Simulation summary

Within GGA-PBEsol, a neutral native Sn interstitial in Ag2SnSiTe4 (Fmm2, #42) (32-atom cell, from the pure elements) is found to have a defect formation energy of 0.5 eV.